DFT results

Q: What does DFT-PBEsol give for sodium aluminum gallium selenide (Na2AlGaSe4) in I-42m, No. 121?
A: The mean electron effective mass is 0.18 electron masses.

Task: estimate the HSEsol result for Ga5P3Se3 in Pmm2, No. 25.
Answer: mean electron effective mass 0.21 electron masses

Q: What does PBEsol+SOC give for RbH2SI in Pmma, No. 51?
A: The mean electron effective mass is 0.39 electron masses.

Q: What does r2SCAN+D3(BJ)-ATM give for Cs2Ag2Cd2Te3Se in C2?
A: The mean electron effective mass is 0.19 electron masses.

Q: What does DFT-PBEsol give for CaMg2PAs in P3m1, No. 156?
A: The mean electron effective mass is 0.38 electron masses.

Q: What does DFT-PBEsol give for strontium zinc phosphide (SrZn2P2) in P-3m1, No. 164 (at 6 GPa)?
A: The mean electron effective mass is 0.32 electron masses.

Task: estimate the DFT-r2SCAN result for BaCaPI in R3m, No. 160.
Answer: mean electron effective mass 0.49 electron masses

Q: What does DFT (LDA) give for In4Al3P6As in Cm, No. 8?
A: The mean electron effective mass is 0.11 electron masses.

Task: estimate the PBEsol+D3(BJ) result for Na2AlH5 in P4/mmm.
Answer: mean electron effective mass 0.43 electron masses

Task: estimate the DFT-r2SCAN result for SiSbSe3 in R-3, No. 148.
Answer: mean electron effective mass 0.18 electron masses

Task: estimate the DFT-PBEsol result for vacancy-ordered double perovskite cesium hexabromotellurate(IV).
Answer: mean electron effective mass 0.39 electron masses

Task: estimate the MS1 result for GaAlBP3 in P3m1, No. 156.
Answer: mean electron effective mass 0.42 electron masses